Simulation summary

[vdW-DF-C09] tetragonal BCCo2In2Rh4 [#139] (remark: doubtful: it includes the strain energy of another functional's geometry): ΔEf = -0.19 eV/atom
[optB88-vdW] V2Rh2GaAl [P-6m2] (remark: doubtful: it includes the strain energy of another functional's geometry): ΔEf = -0.51 eV/atom
[PET-OMat-S (machine-learned potential)] monoclinic NbSSe [#6] (remark: doubtful: it includes the strain energy of another functional's geometry): ΔEf = -0.91 eV/atom
[MACE-MPA-0 (machine-learned potential)] cubic Ba2O6SeZn [#225]: ΔEf = -1.86 eV/atom